Calculated properties

- polar orthorhombic (Pca21) HfO$_{2}$ with S on 1.56% of the anion sites, mechanically free Hf$_{32}$O$_{63}$S cell, single-domain switching, spacer layers turning polar and polar layers nonpolar: r²SCAN (remark: not checked against measurements) activation barrier for ferroelectric switching 57.7 meV per formula unit, total energy change on polarization reversal with the dopant configuration frozen 20.1 meV per formula unit, half of the polarisation reversal 2P_s along the c-axis 51.1 μC/cm²
- the aqueous cleavage of the Hf-O bond of HfF3-OHf(OH)3 (a cluster model of HfO2) by HF, 3 further explicit waters, etchant at 1 mol/L, a path on which the metal first binds the new group: LC-ωPBE-D3(BJ)/SMD//B3LYP-D4 (remark: this method missed its lab check; includes the metal's uptake of water; the metal may hold too few waters; forms with a further bridge, which can be much lower, were left out) Gibbs free energy of the reactant complex relative to the separated reactants at 25 °C -107.7 kJ/mol, ΔG‡(TS1) vs. separated reactants (Hf–F formation + H transfer, 25 °C) -81.8 kJ/mol, free energy at 25 °C of the intermediate with the bond unbroken and a new non-aqua ligand on the metal centre, relative to the isolated reactants -169.7 kJ/mol, Gibbs energy at 25 °C of the second transition state, where the hafnium–oxygen bond breaks, referenced to infinitely separated reactants -104.1 kJ/mol, G(product complex) − G(separated reactants) at 25 °C -127.7 kJ/mol
- amorphous In-Ga-Zn-O (In:Ga:Zn = 5:1:6), O atom (bonded to 1 Ga and 3 Zn; 3.26 Å from the defect) at interstitial H (charge -1; as a hydroxyl; nearest metals Zn at 2.5 Å, Zn at 2.6 Å, Ga at 2.7 Å, In at 2.7 Å and In at 2.8 Å): r²SCAN (remark: not checked against measurements; a learned potential made the glass; it may ionize in a larger cell; metals trap two of the electrons, and in HSE06 such forms are almost never as stable as charge +1; includes a lasting rearrangement of the glass; without the cell's charged background, about 0.2 eV higher per unit of positive charge; with the core hole its sign may differ) initial-state O 1s binding energy relative to the average for oxygen in the defect-free film 0.04 eV, O 1s binding energy shift in the initial-state approximation, relative to the same atom without the defect -0.23 eV
- polar orthorhombic (Pca21) Hf$_{0.5}$Zr$_{0.5}$O$_{2}$ with Ga on 12.5% of the cation sites and compensating vacancies on 3.12% of the O sites, Hf$_{14}$Zr$_{14}$Ga$_{4}$O$_{62}$ SQS supercell, one configuration, matched to the polar phase's (001) plane at -2% biaxial strain, own lowest-energy orientation: r2SCAN+rVV10 (remark: not checked against measurements) calculated E$_{gap}$ (counting any defect levels) 4.28 eV
- Rh substituting for one Ti atom 1.0 Å beneath the Si-terminated (021) surface of C49-TiSi$_{2}$, axis setting a < c < b: rev-vdW-DF2 (remark: this method missed its lab check on pure metals; the real surface would probably be partly covered by its own adatoms) E$_{f}$(Rh_Ti) with respect to solid Rh and Ti 0.38 eV, impurity segregation energy, E(this site) − E(same site type 4.5 Å deep) -1.36 eV
- elementary step PH$_{2}$* → PH* + H* on the Al/Cu-terminated η2-CuAl(001) surface, with cell axes ordered b < c < a: rev-vdW-DF2 phosphorus-hydrogen distance in the activated complex (bond being broken) 1.83 angstrom, magnitude of the TS imaginary frequency with the slab atoms held fixed 908 cm⁻¹, q$_{Bader}$(ads) at the TS -1.30 e, zero-point energy contribution to the forward activation barrier -0.15 eV
- amorphous In-Ga-Zn-O (In:Ga:Zn = 1:4:1), O atom (bonded to 1 In, 1 Ga and 2 Zn; 3.85 Å from the defect) at an O vacancy holding two H (charge +2; as one H on metal and a hydroxyl; the missing O was bonded to 3 Ga; nearest metals Ga at 1.5 Å, Zn at 2.9 Å, Ga at 3.0 Å, Ga at 3.0 Å and Ga at 3.0 Å): HSE06 on r2SCAN geometries (remark: such values missed their lab check; a learned potential made the glass; includes a lasting rearrangement of the glass) nuclear quadrupole coupling constant C_Q of ¹⁷O -2.62 MHz
- solid Sr(C13H22N)2 (C13H22N has SMILES Cc1c(C)c(CCN(C)C)[c-](C)c1C), molecular crystal, R$\bar{3}$c symmetry, primitive-cell Z = 6, hypothetical structure with the Ba analogue as template: r2SCAN+rVV10//rev-vdW-DF2 (remark: the same calculation in rev-vdW-DF2 missed its lab check on differences between like compounds) static sublimation energy without vibrational contributions 166.4 kJ/mol, molar enthalpy of sublimation at T = 298 K, taken as the electronic sublimation energy minus 2RT 161.4 kJ/mol
- the reaction HI* → H* + I* on Si-terminated tetragonal WSi2(112) precovered with 4.8 Cl per nm², 1.24 nm² cell: rev-vdW-DF2 (remark: this method missed its lab check on clean surfaces' barriers; the surface itself rearranges; the layer rearranges into a higher form than its reference, and a lower one may exist) reverse activation energy relative to the separately adsorbed products 1.27 eV
- amorphous indium-zinc oxide (2:1 In:Zn), O atom (of a hydroxyl; neighbours In at 2.14 Å (which has 5 O), In at 2.24 Å (6 O); H at 0.992 Å; 0.99 Å from the defect) at two interstitial H from a split H2 (charge 0; as one H on metal and a hydroxyl; the metals nearest to either H are Zn at 1.6 Å, Zn at 1.7 Å, In at 2.6 Å, Zn at 2.6 Å and In at 2.6 Å): HSE06 ΔSCF on r2SCAN geometries (remark: a learned potential made the glass) O 1s chemical shift in binding energy, referenced to the average of all O sites in the defect-free film 1.19 eV
- gas-phase ligand exchange Ti(CH3)2Cp2 + BH3 → TiH(CH3)Cp2 + BH2CH3: PBE0-D3(BJ)//ωB97X-D3(BJ) (remark: not checked against measurements) singlet TS enthalpy relative to isolated reactants (T = 298 K) -14.2 kJ/mol
- InAl$_{3}$P$_{4}$ (P$\bar{4}$3m, #215), Si at an interstitial site (Si$_\text{i}$), alloy with ordered site occupancies, growth conditions best suited to forming the defect, μ_Si − μ_Si(elemental) = 0 eV: r2SCAN with HSE06 band edges (remark: a lower state may be missing; not checked against measurements) E$_{f}$(q = +2, E$_{F}$ = E$_{VBM}$) 1.46 eV, E$_{f}$(q = +1, E$_{F}$ = E$_{VBM}$) 2.91 eV, E$_{f}$(q = -1, E$_{F}$ = E$_{VBM}$) 6.34 eV, E$_{f}$(q = -2, E$_{F}$ = E$_{VBM}$) 8.73 eV, defect formation energy with E$_{F}$ halfway between the VBM and CBM 3.86 eV
- cubic Y$_{2}$O$_{3}$, substitutional Ni impurity at the Y site (Ni$_\text{Y}$), Y sublattice position coordinated by 6 O atoms, mean separation 2.28 Å, total spin magnetization 2 μB (charge state -1), 1 μB (charge state -2), metastable state of the -2 defect: DD-r2SCAN configuration coordinate displacement ΔQ for the -1/-2 transition 8.30 amu^½ Å, maximum atomic displacement between charge states -1 and -2 0.97 angstrom
- Al-doped wurtzite CdS (P6₃mc) with 6.25% of the Cd sites replaced by Al (1.2×10²¹ cm⁻³), without spin-orbit coupling, r2SCAN+rVV10 cell size and shape kept as before doping, periodically spaced neutral dopants: TASK on r2SCAN geometries (remark: the same calculation in HSE06 missed its lab check) m*$_{opt}$ (electrons) 0.539 m0, ħω_p 1.79 eV
- a-InGaZnO$_{4}$ (cooling rate 3 K/ps), In atom (bonded to 5 O and 1 H; to 6 O without the defect; 2.17 Å from the defect) at an O vacancy holding one H (charge +1; as H on metal; the missing O was bonded to 1 In, 1 Ga and 1 Zn; nearest metals Ga at 1.9 Å, Zn at 1.9 Å, In at 2.2 Å, Ga at 3.5 Å and Ga at 3.5 Å): HSE06 on r2SCAN geometries (remark: such values missed their lab check, which had only other elements; a learned potential made the glass) nuclear quadrupole interaction constant C_Q(¹¹⁵In) 181 MHz
- Zn-doped Si (Fd-3m, 7.7×10²⁰ cm⁻³, 1.56 at.% substitutional Zn), periodic charge-neutral doping, pristine r2SCAN lattice constants, SOC not included: r²SCAN (remark: the same calculation in HSE06 missed its lab check) plasma effective mass of holes (undoped host, rigid bands, same carrier density) 0.393 m0, unscreened ħω_p (undoped host, rigid bands, same hole concentration) 2.33 eV